Simulation summary

Compound	Space group	Theory	E_f [eV/atom]
Bi1 In1 Te1	P3m1	DFT-PBEsol	-0.08
Ge1 O4 W1	P2/c	DFT-PBE	-1.78